First-principles data

## near-interfacial V_O defect (neighbor substitution: 2 Hf → 2 Al) in the all-amorphous HfO₂/In₂O₃ heterostructure, z = 2.0 Å into amorphous HfO₂, with z = 0 at interface 1
HISS results
remark: one site in one model; shallow levels aren't counted; the defect moves or rebonds away from this site; a nearby site is lower; a lower state of another sort isn't counted; includes a wider rearrangement of the stack
energetically favored charge state with the Fermi level at the top of the valence band of amorphous In₂O₃: 2 e
stable charge q with the Fermi energy at the amorphous In₂O₃ conduction-band edge: 0.00 e